Q: What does HSE06 hybrid DFT give for Al2Ca3Ge3O12 (Ia-3d, cubic)?
A: The formation enthalpy is -2.63 eV per atom.

Task: estimate the r2SCAN meta-GGA result for AlZn (P-6m2, hexagonal).
Answer: formation enthalpy 0.08 eV per atom

Task: estimate the r2SCAN meta-GGA result for Pd4Ta3 (P4/mmm, tetragonal).
Answer: formation enthalpy -0.40 eV per atom

Task: estimate the r2SCAN meta-GGA result for Pb2RuHf2 (I4/mmm, tetragonal).
Answer: formation enthalpy -0.24 eV per atom